According to r²SCAN, orthorhombic Ir1 Si1 Y2 (space group Amm2, no. 38) (under uniaxial strain of +2% in the [001] direction) has a longest distance from Ir to its first shell of neighbours of 2.463 Å and a mean transverse strain of -0.657 %.